First-principles data

tin mercury zinc sulfide Sn2Hg2ZnS5 (R3m, no. 160) by r2SCAN meta-GGA => ρ 5.177 g/cm3, average nearest-neighbor distance 2.525 Å, length of lattice vector a 4.037 Å, lattice parameter c 58.91 Å, average distance from the Sn site to its 4 nearest neighbors 2.871 Å
lithium calcium selenide Li2CaSe2 (P-3m1, no. 164) by r2SCAN meta-GGA => ρ 3.327 g/cm3, average nearest-neighbor distance 2.658 Å, length of lattice vector a 4.204 Å, lattice parameter c 6.911 Å, average distance from the Ca site to its 6 nearest neighbors 2.977 Å
ZrTaC2 (R-3m) by r2SCAN meta-GGA => ρ 10.26 g/cm3, average nearest-neighbor distance 2.267 Å, length of lattice vector a 3.230 Å, lattice parameter c 15.92 Å, average distance from the Zr site to its 6 nearest neighbors 2.333 Å
rubidium cesium gold phosphide RbCs4AuP2 (R-3m, no. 166) by HSE06 hybrid DFT => ρ 4.787 g/cm3, average nearest-neighbor distance 3.181 Å, length of lattice vector a 6.157 Å, lattice parameter c 27.76 Å, mean first-shell distance at the Cs site 3.867 Å
calcium cadmium copper oxide Ca4CdCuO6 (C2/m, no. 12) by r2SCAN meta-GGA => ρ 4.502 g/cm3, average nearest-neighbor distance 2.087 Å, length of lattice vector a 5.099 Å, cell parameter along the b axis 12.58 Å, lattice parameter c 5.068 Å, ∠(a, c) of the conventional cell 101.3 °
sodium nitride NaN3 (I4/mcm, no. 140) by r2SCAN meta-GGA => ρ 2.170 g/cm3, average nearest-neighbor distance 1.546 Å, length of lattice vector a 5.680 Å, lattice parameter c 6.167 Å, average distance from the Na site to its 8 nearest neighbors 2.666 Å [experiment: NaN3 (F5_1, trigonal, R-3m): density 1.846 g/cm³]
ordered Al0.8Ga0.2N (R-3m, no. 166) by r2SCAN meta-GGA => ρ 4.860 g/cm3, average nearest-neighbor distance 2.031 Å, length of lattice vector a 2.881 Å, lattice parameter c 35.31 Å, average distance from the Al site to its 6 nearest neighbors 2.028 Å
MoK2OF5 (I4mm, no. 107) by HSE06 hybrid DFT => ρ 2.970 g/cm3, average nearest-neighbor distance 2.099 Å